Calculated properties

crystal & theory & remark & reaction energy (each species adsorbed separately) [eV] \\
\hline
HCOOH* + F* → HCOO* + HF* on Ir(211) & r2SCAN+rVV10//rev-vdW-DF2 & not checked against measurements & -0.31 \\